DFT results

Crystal; Symmetry; Theory; Remark; Excess enthalpy over a mechanical mixture of P3m1 B₂NP and P3m1 B₂NSb [meV atom⁻¹]
B₆N₃Sb₂P; P31m; PBE; doubtful: the cell and its end members may not have kept one structure; 51.38
B₆N₃SbP₂; P31m; PET-OMAD-S (machine-learned potential); doubtful: the cell and its end members may not have kept one structure; 28.80